| Crystal | System | Method | Remark | Result |
|---|---|---|---|---|
| gaseous As(NH2)2 | name: diamidoarsenic | G0W0@ωB97X-D3(BJ)//ωB97X-D3(BJ) | not checked against measurements | binding energy of occupied level 13 (counted from the highest, with levels of like energy grouped) 27.2 eV |
| gaseous LaCl2(NCO) | name: dichloro(isocyanato)lanthanum | G0W0@ωB97X-D3(BJ)//ωB97X-D3(BJ) | not checked against measurements | binding energy of occupied level 13 (counted from the highest, with levels of like energy grouped) 28.4 eV; binding energy of occupied level 14 (counted from the highest, with levels of like energy grouped) 33.5 eV |
| gaseous Ta(SiCl3)Cl4 | name: tetrachloro(trichlorosilyl)tantalum | G0W0@ωB97X-D3(BJ)//ωB97X-D3(BJ) | not checked against measurements | binding energy of occupied level 13 (counted from the highest, with levels of like energy grouped) 15.3 eV; binding energy of occupied level 14 (counted from the highest, with levels of like energy grouped) 17.8 eV; binding energy of occupied level 15 (counted from the highest, with levels of like energy grouped) 25.0 eV; binding energy of occupied level 16 (counted from the highest, with levels of like energy grouped) 25.6 eV; binding energy of occupied level 17 (counted from the highest, with levels of like energy grouped) 26.6 eV |
| gaseous BMe(NEtMe) | name: (ethylmethylamido)(methyl)boron | G0W0@ωB97X-D3(BJ)//ωB97X-D3(BJ) | not checked against measurements | binding energy of occupied level 13 (counted from the highest, with levels of like energy grouped) 20.1 eV; binding energy of occupied level 14 (counted from the highest, with levels of like energy grouped) 22.3 eV; binding energy of occupied level 15 (counted from the highest, with levels of like energy grouped) 22.3 eV; binding energy of occupied level 16 (counted from the highest, with levels of like energy grouped) 24.2 eV; binding energy of occupied level 17 (counted from the highest, with levels of like energy grouped) 28.2 eV |
| gaseous HfCl2(OMe) | name: dichloro(methoxo)hafnium | G0W0@ωB97X-D3(BJ)//ωB97X-D3(BJ) | not checked against measurements | binding energy of occupied level 13 (counted from the highest, with levels of like energy grouped) 31.0 eV |